DFT results

[r2SCAN] cubic BP, Au_i defect (remark: the spin is unsure; a lower state may be missing): no. of unpaired electrons for defect charge +1 = 0.0, no. of unpaired electrons for defect charge 0 = 1, no. of unpaired electrons for defect charge -1 = 0.0, Au site-projected magnetic moment inside the PAW augmentation sphere, defect charge 0 = 0.05 μB
[r²SCAN+rVV10] Ge4SeS3 (space group P-1), In on Ge's site, an ordered alloy, on the 2i site with 3 S neighbours at a mean 2.44 Å: no. of unpaired electrons for defect charge 0 = 1, no. of unpaired electrons for defect charge -1 = 0.0, In site-projected magnetic moment inside the PAW augmentation sphere, defect charge 0 = 0.21 μB
[r²SCAN+rVV10] Al2SbAs (space group P-4m2, no. 115), Zn_Al defect, chemically ordered alloy: no. of unpaired electrons for defect charge 0 = 1, no. of unpaired electrons for defect charge -1 = 0.0, Zn site-projected magnetic moment inside the PAW augmentation sphere, defect charge 0 = 0.04 μB
[r2SCAN] MgZnO2 (space group Pmc2_1, no. 26), Cu_Mg defect, chemically ordered alloy (remark: the spin is unsure): no. of unpaired electrons for defect charge +1 = 2, no. of unpaired electrons for defect charge 0 = 1, no. of unpaired electrons for defect charge -1 = 0.0, Cu site-projected magnetic moment inside the PAW augmentation sphere, defect charge +1 = 0.89 μB, Cu site-projected magnetic moment inside the PAW augmentation sphere, defect charge 0 = 0.69 μB
[r2SCAN] MgAl2O4 spinel (space group Fd-3m, no. 227), S_O defect: no. of unpaired electrons for defect charge +4 = 0.0, no. of unpaired electrons for defect charge +2 = 0.0, no. of unpaired electrons for defect charge +1 = 1, no. of unpaired electrons for defect charge 0 = 0.0, S site-projected magnetic moment inside the PAW augmentation sphere, defect charge +1 = 0.42 μB
[r2SCAN] Si2CN4 (space group Aea2, no. 41), Ba_Si defect (remark: the spin is unsure): no. of unpaired electrons for defect charge 0 = 2, no. of unpaired electrons for defect charge -1 = 1, no. of unpaired electrons for defect charge -2 = 0.0, Ba site-projected magnetic moment inside the PAW augmentation sphere, defect charge 0 = 0.00 μB, Ba site-projected magnetic moment inside the PAW augmentation sphere, defect charge -1 = 0.00 μB
[r2SCAN] MgZn3Se4 (space group P-43m, no. 215), Ga_Mg defect, chemically ordered alloy: no. of unpaired electrons for defect charge +1 = 0.0, no. of unpaired electrons for defect charge 0 = 1
[r2SCAN] InAl7N8 (space group Cm, no. 8), Ir_In defect, chemically ordered alloy (remark: the spin is unsure): no. of unpaired electrons for defect charge +2 = 0.0, no. of unpaired electrons for defect charge +1 = 1, no. of unpaired electrons for defect charge 0 = 2, no. of unpaired electrons for defect charge -1 = 3, no. of unpaired electrons for defect charge -2 = 2, Ir site-projected magnetic moment inside the PAW augmentation sphere, defect charge +1 = 0.54 μB
[r²SCAN+rVV10] Ge4Se3S (space group P-1, no. 2), Nb_Ge defect, chemically ordered alloy, 2i lattice site, coordination shell of 1 S and 2 Se with mean radius 2.53 Å (remark: the spin is unsure): no. of unpaired electrons for defect charge +2 = 1, no. of unpaired electrons for defect charge +1 = 2, no. of unpaired electrons for defect charge 0 = 3, no. of unpaired electrons for defect charge -1 = 2, no. of unpaired electrons for defect charge -2 = 1, Nb site-projected magnetic moment inside the PAW augmentation sphere, defect charge +2 = 0.76 μB
[r2SCAN] PbZrO3 (space group Pbam), Cr on Pb's site, on the 4g site with 4 O neighbours at a mean 2.50 Å: no. of unpaired electrons for defect charge +4 = 0.0, no. of unpaired electrons for defect charge +3 = 1, no. of unpaired electrons for defect charge +1 = 3, no. of unpaired electrons for defect charge 0 = 4, no. of unpaired electrons for defect charge -2 = 4, Cr site-projected magnetic moment inside the PAW augmentation sphere, defect charge +3 = 1.05 μB
[r2SCAN] B-Nb2O5 (space group C2/c, no. 15), Ce_Nb defect: no. of unpaired electrons for defect charge +3 = 0.0, no. of unpaired electrons for defect charge +2 = 1, no. of unpaired electrons for defect charge -1 = 0.0, no. of unpaired electrons for defect charge -2 = 1, Ce site-projected magnetic moment inside the PAW augmentation sphere, defect charge +2 = 0.00 μB, Ce site-projected magnetic moment inside the PAW augmentation sphere, defect charge -2 = 0.65 μB
[r²SCAN+rVV10] Al4Sb3As (space group P-43m, no. 215), vanadium replacing aluminum, chemically ordered alloy: no. of unpaired electrons for defect charge 0 = 2, no. of unpaired electrons for defect charge -1 = 3, V site-projected magnetic moment inside the PAW augmentation sphere, defect charge 0 = 2.09 μB, V site-projected magnetic moment inside the PAW augmentation sphere, defect charge -1 = 2.48 μB